Computed values

OH-terminated α-quartz SiO2(0001) (9.7 geminal silanols/nm²), etch step (*O)SiF3 + HCl(g) → *OH + SiClF3(g) (HCl breaking the last Si-O back bond; once the site has reacted with 1 HF), in-plane supercell area: 1.44 nm2 | ωB97M-V//r2SCAN+rVV10 (remark: r2SCAN+rVV10 missed its lab check on barriers) | activation energy Ea, referenced to the adsorbed state: 1.58 eV | energy of the transition state relative to the isolated reactants: 1.38 eV | energy barrier of the back reaction from the adsorbed products: 1.45 eV | overall activation barrier including product desorption (maximum energy increase from any state to a subsequent one): 1.58 eV